Simulation summary

Ni5Zn2Al3 (P4/mmm) / LDA / average DOS within approximately ±0.2 eV of the Fermi level: 0.484 states/eV per atom
GaAlNP (Pmm2), (001) plane strained biaxially by -2% / GGA-PBE (remark: doubtful) / average DOS within approximately ±0.2 eV of the Fermi level: 0.067 states/eV per atom
NbBSi2 (R3m), +3% biaxial strain in the (0001) plane, other dimensions held / WC / average DOS within approximately ±0.2 eV of the Fermi level: 0.448 states/eV per atom / ⟨v_F⟩: 5.095 10⁵ m/s
Th2Ag (I4/mcm), in the Th2In lattice / r²SCAN+D3(BJ)-ATM / average DOS within approximately ±0.2 eV of the Fermi level: 1.324 states/eV per atom
CoPdGe (P4/nmm), in the IrPdGe lattice / GGA-PBEsol / average DOS within approximately ±0.2 eV of the Fermi level: 1.186 states/eV per atom / electron spin polarization in an energy window around E_F: -56.09 % / maximum spin magnetic moment on a single atom: 0.508 μB
Mn2AuAl (Pmmm), -1.5% biaxial strain in the (001) plane / LDA / average DOS within approximately ±0.2 eV of the Fermi level: 0.891 states/eV per atom / ⟨v_F⟩: 2.759 10⁵ m/s / electron spin polarization in an energy window around E_F: -28.71 % / maximum spin magnetic moment on a single atom: 2.610 μB
CoCu3Al4 (P3m1) / PW91 / average DOS within approximately ±0.2 eV of the Fermi level: 0.527 states/eV per atom / electron spin polarization in an energy window around E_F: -22.20 % / maximum spin magnetic moment on a single atom: 0.986 μB
LuInN2 (P4/mmm), in the LaInN2 lattice / GGA-PBEsol / average DOS within approximately ±0.2 eV of the Fermi level: 0.190 states/eV per atom / ⟨v_F⟩: 2.592 10⁵ m/s
TaTeF2 (P4/mmm) / GGA-PBEsol / average DOS within approximately ±0.2 eV of the Fermi level: 0.517 states/eV per atom / ⟨v_F⟩: 4.980 10⁵ m/s
ZrTaC2 (R-3m) / rev-vdW-DF2 / average DOS within approximately ±0.2 eV of the Fermi level: 0.279 states/eV per atom / ⟨v_F⟩: 7.370 10⁵ m/s
TiMoN2 (P-3m1) / LDA / average DOS within approximately ±0.2 eV of the Fermi level: 0.271 states/eV per atom
CdSe (Fm-3m) / TPSS (remark: doubtful) / average DOS within approximately ±0.2 eV of the Fermi level: 0.123 states/eV per atom
CaY2CrO6 (R-3), (0001) plane strained biaxially by -2% / BLYP / average DOS within approximately ±0.2 eV of the Fermi level: 0.563 states/eV per atom / electron spin polarization in an energy window around E_F: 100 % / maximum spin magnetic moment on a single atom: 1.867 μB
SrAl2Si2 (P-3m1), at 1.5 GPa / LAK / average DOS within approximately ±0.2 eV of the Fermi level: 0.044 states/eV per atom
MoReTe4 (P-6m2) / GGA-PBE / average DOS within approximately ±0.2 eV of the Fermi level: 0.563 states/eV per atom / electron spin polarization in an energy window around E_F: 26.99 % / maximum spin magnetic moment on a single atom: 0.475 μB
CrMoN2 (P-3m1) / LDA (VWN) (remark: doubtful) / average DOS within approximately ±0.2 eV of the Fermi level: 0.689 states/eV per atom / ⟨v_F⟩: 4.322 10⁵ m/s